Computed values

At the PBEsol ΔSCF on r2SCAN+rVV10 geometries level, a C atom (in C12H16HfN; bonded to 3 C and Hf; one of 2 alike) of the adsorbed product of the step O-Hf(MeCp)2(OMe)* + NH3 → O-Hf(MeCp)2(NH2)* + MeOH (earlier: Hf(MeCp)2Me(OMe) binds at O-H and loses Me as CH4) on α-cristobalite SiO2(101) slab with single (Q3) silanols at a coverage of 4.9 nm⁻² (coverage 0.61 per nm²) (remark: its lab check passed, but had no case like this; the product may have lower forms) shows a C 1s core-electron binding energy (CEBE) from the adsorbate-free substrate's vacuum level on a scale anchored to one measured line of 290.55 eV.